First-principles data

| Crystal | System | Theory | Remark | Result |
|---|---|---|---|---|
| substitutional S on an Mo site at the coincidence interface between tetragonal MoSi2(110) and TiN(001) | one solute atom per 1.06 nm², matched at 6:12 surface cells, rotated by 1.7°, TiN strained by 2.7% and -3.8% | r2SCAN | not checked against measurements; an idealized interface, with no sites tried inside the TiN | bulk-to-surface segregation energy (substitutional in MoSi2 to the TiN fracture face, negative when the surface is preferred) -5.21 eV |
| C-on-Si substitution at the tetragonal-MoSi2(110)/wurtzite-AlN(000-1) coincidence interface, N-terminated on the AlN side | one solute atom per 0.71 nm², matched at 4:9 surface cells, rotated by 0.1°, AlN strained by -2.8% and -3.1% | r2SCAN | not checked against measurements; an idealized interface, with no sites tried inside the AlN; the conductor would break within itself first; the fracture surfaces are metastable | free surface segregation energy, bulk MoSi2 substitutional site → MoSi2 fracture surface (negative when surface-bound) -3.00 eV |
| Al substituting for Mo at the (112)[1-10] symmetric tilt grain boundary in C11b MoSi2 | one solute atom per 0.82 nm² | r2SCAN | not checked against measurements | ΔE_seg,surf vs substitutional site in bulk MoSi2, most stable site on either fracture surface, negative if bound -3.17 eV |